r²SCAN+rVV10+SOC run on scandium ruthenium phosphide (Sc6RuP2) (space group P-62m), (10-10) surface, thickness t = 18.5 Å finished: surface energy per unit area = 1.11 J/m^2
DFT-HSE06 run on calcium niobium nitride (Ca2NbN3) (space group C2/c), (100) surface, thickness t = 9.2 Å finished: computed E_g^dir = 2.561 eV
DFT-HSE06 run on lithium barium calcium phosphide (Li2BaCaP2) (space group P-3m1), neutral Ar_i, 54-site supercell, all Δμ = 0 relative to the elemental phases (remark: doubtful: it includes the strain energy of another functional's geometry) finished: E_form = 3.02 eV
WC run on barium ruthenium bismuth oxide (Ba3Ru2BiO9) (space group P-3m1), B_O (next to 1 Ru), 1 out of 18 finished: electronic DOS in a window of about ±0.4 eV centered on the Fermi energy = 0.582 states/eV per atom
DFT-PBEsol run on hafnium zirconium phosphide (HfZr3P4) (space group Pm-3m), neutral V_Zr, 32-site supercell, all Δμ = 0 relative to the elemental phases (remark: doubtful) finished: E_form = 3.16 eV
DFT-PBEsol run on SrCuFeCoF8 (space group Cmm2) finished: mass per unit volume = 4.334 g/cc, mean nearest-neighbour distance = 2.020 Å, unit-cell parameter a = 6.985 Å, b-axis lattice constant = 7.255 Å, length of lattice vector c = 6.319 Å, average distance d_avg from Co to the 6 nearest atoms = 2.043 Å
PBEsol+SOC run on lithium tantalum oxide (Li3TaO4) (space group I-43m), Zn_Li, 1 out of 12 finished: total spin moment m_s of the cell = 0.988 μB, largest on-site spin moment = 0.368 μB, largest single-atom μ_orb (magnitude) = 0.052 μB
r²SCAN+rVV10 run on Mn4CuAl5 intermetallic (space group P4/mmm) finished: electronic DOS in a window of about ±0.4 eV centered on the Fermi energy = 0.444 states/eV per atom, spin polarization around the Fermi energy = -27.48 %, largest on-site spin moment = 2.940 μB
SevenNet-0 (machine-learned potential) run on Au5Cu2Ni2 intermetallic (space group Imm2) finished: polycrystalline shear wave velocity = 1.103 km s⁻¹, Debye temperature from elastic constants = 151.1 K
DFT-PBEsol run on WCo5Pt6 intermetallic (space group Cmmm), (010) surface, thickness t = 5.7 Å finished: surface energy per unit area = 2.57 J/m^2
DFT-r2SCAN run on PdSnSe4, Cu substituting for Pd in a sheet, 1 in 6 finished: total spin moment m_s of the cell = 0.995 μB, largest on-site spin moment = 0.194 μB
N12 run on sodium silver chloride (Na2AgCl3) (space group C2/m) finished: computed band gap = 2.82 eV
DFT-PBEsol run on yttrium scandium antimonide (Y3Sc2Sb3) (space group P63/mcm), Lu_Y, 1 out of 12 finished: electronic DOS in a window of about ±0.4 eV centered on the Fermi energy = 0.805 states/eV per atom
DFT-r2SCAN run on MoAlCu4 intermetallic (space group C2) finished: electronic DOS in a window of about ±0.4 eV centered on the Fermi energy = 0.569 states/eV per atom, spin polarization around the Fermi energy = -9.36 %, largest on-site spin moment = 0.634 μB
SCAN+rVV10 run on Co3Ag2Cu2 intermetallic (space group R3m) finished: electronic DOS in a window of about ±0.4 eV centered on the Fermi energy = 0.606 states/eV per atom, spin polarization around the Fermi energy = -55.91 %, largest on-site spin moment = 1.996 μB
DFT-r2SCAN run on Cs2Rb2HgBi2 intermetallic (space group R-3m), (11-20) surface, thickness t = 6.4 Å finished: ionization potential (IP) = 1.98 eV